Calculated properties

* Sn$_{2}$TiS$_{2}$Se$_{4}$ (No. 156), uniaxial [11$\bar{2}$0] strain of +2%: DFT (LDA) E(ε) − E(0) 2.841 meV atom⁻¹, tension-positive uniaxial stress 1.955 GPa
* ZnMgO$_{2}$ (No. 12), uniaxial [010] strain of +1%: MACE-MPA-0 (machine-learned potential) E(ε) − E(0) 0.710 meV atom⁻¹, tension-positive uniaxial stress 2.243 GPa